Calculated properties

a calculation of effective masses (r²SCAN on HSE06's structure, without spin-orbit coupling) gives Ca2Si [#225] an energy separation between the VBM and the opposite-spin valence band edge of 0.00 eV and a mean m* of the heavier charge carrier (r²SCAN) of 2.21 m0.
a calculation of effective masses (r²SCAN on HSE06's structure, without spin-orbit coupling) predicts that In2Zr(BO3)2 [#148] has an energy separation between the VBM and the opposite-spin valence band edge of 0.00 eV.
a calculation of effective masses (r²SCAN on PBE0's structure, without spin-orbit coupling) gives Mg5CdTe2O12 [#1] an energy separation between the VBM and the opposite-spin valence band edge of 0.00 eV.
a calculation of effective masses (r²SCAN on HSE06's structure, without spin-orbit coupling) predicts that YSnSbO6 [#102] has an energy separation between the VBM and the opposite-spin valence band edge of 0.00 eV.
a calculation of effective masses (r²SCAN on HSE06+D3's structure, without spin-orbit coupling) predicts that HfSeS2 [#2] has an energy separation between the VBM and the opposite-spin valence band edge of 0.00 eV.
a calculation of effective masses (r²SCAN on HSE06's structure, without spin-orbit coupling) gives perovskite BiInO3 [#33] an energy separation between the VBM and the opposite-spin valence band edge of 0.00 eV.
a calculation of effective masses (r²SCAN on HSE06's structure, without spin-orbit coupling) predicts that LiMg3SiAs [#25] has an energy separation between the VBM and the opposite-spin valence band edge of 0.00 eV and a mean m* of the heavier charge carrier (r²SCAN) of 0.42 m0.
a calculation of effective masses (r²SCAN on HSE06's structure, without spin-orbit coupling) gives Na2TlAlS4 [#82] an energy separation between the VBM and the opposite-spin valence band edge of 0.00 eV.
a calculation of effective masses (r²SCAN on HSE06+D3's structure, without spin-orbit coupling) gives SnS [#62] an energy separation between the VBM and the opposite-spin valence band edge of 0.00 eV.
a calculation of effective masses (r²SCAN on HSE06's structure, without spin-orbit coupling) predicts that K2Cd2O3 [P21/c] has an energy separation between the VBM and the opposite-spin valence band edge of 0.00 eV and a mean m* of the heavier charge carrier (r²SCAN) of 1.63 m0.
a calculation of effective masses (r²SCAN on HSE06's structure, without spin-orbit coupling) gives Zn2SeS [#115] an energy separation between the VBM and the opposite-spin valence band edge of 0.00 eV.
a calculation of effective masses (r²SCAN on HSE06's structure, without spin-orbit coupling) predicts that LiCdO [R-3m] has an energy separation between the VBM and the opposite-spin valence band edge of 0.00 eV and a mean m* of the heavier charge carrier (r²SCAN) of 0.46 m0.
a calculation of effective masses (r²SCAN on HSE06's structure, without spin-orbit coupling) gives defect chalcopyrite CdAl2S4 [#82] an energy separation between the VBM and the opposite-spin valence band edge of 0.00 eV.
a calculation of effective masses (r²SCAN on HSE06's structure, without spin-orbit coupling) gives In5Cr3O12 [#199] an energy separation between the VBM and the opposite-spin valence band edge of 1.35 eV.
a calculation of effective masses (r²SCAN on HSE06+D3's structure, without spin-orbit coupling) predicts that PdSiS3 [#51] has an energy separation between the VBM and the opposite-spin valence band edge of 0.00 eV.
a calculation of effective masses (r²SCAN on HSE06's structure, without spin-orbit coupling) gives K2NaAlH6 [Fm-3m] an energy separation between the VBM and the opposite-spin valence band edge of 0.00 eV and a mean m* of the heavier charge carrier (r²SCAN) of 1.08 m0.